First-principles data

crystal  space group  theory  remark  energy of formation [eV/atom]
Be2SnGeP2As2  C2  AM05  doubtful: it includes the strain energy of another functional's geometry  -0.2
Hf2ZrN  Cmmm  r2SCAN meta-GGA  -  -1.0